r²SCAN+D3(BJ)-ATM run on NbSbTaZr (I4/mmm) finished: average volume per atom = 19.7 Å^3/atom